HSE06 run on Al4PtRh3 (No. 123) (remark: without LO-TO splitting) finished: maximum zone-center phonon frequency (no LO-TO splitting) = 387 cm^-1
BEEF-vdW run on AsFTe (No. 156) finished: electron band mass = 0.14 mₑ